Simulation summary

Q: What does PET-MAD-S 1.6 (machine-learned potential) give for CdInGaSe2Te2 [C2]?
A: The S-wave velocity of the polycrystalline material is 1.728 km/s and the Θ$_D$ (elastic) is 181.6 K.

Q: What does r2SCAN meta-GGA give for orthorhombic GaAl$_2$Sb$_3$ [C222$_1$, #20]?
A: The heat of formation is -0.25 eV per atom.

Task: estimate the r2SCAN meta-GGA result for orthorhombic BaCu$_2$HfS$_4$ [I222, #23] ([100] axis strained uniaxially by +2.4%).
Answer: cell volume per atom 24.2 Å³/atom

Q: What does SCAN give for rhombohedral GeSiC$_2$ [R3m, #160] ([0001] axis strained uniaxially by -1%)?
A: The calculated band gap is 0.70 eV.